First-principles data

Compound; Space group; Functional; Result
Bi₄TiBa₄; P4̄3n, no. 218; HSE06; "theoretical direct band gap 1.36 eV; theoretical Eg^SOC 0.93 eV"
KRbSeO₃; P3̄m1, no. 164; HSE06; theoretical direct band gap 5.94 eV